Calculated properties

rhombohedral Y2Ir3Rh (No. 166), substitutional Au impurity at the Rh site, 1 in 4
functional: SG4
near-Fermi-level density of states (DOS, window half-width ≈ 0.4 eV): 0.727 states/eV per atom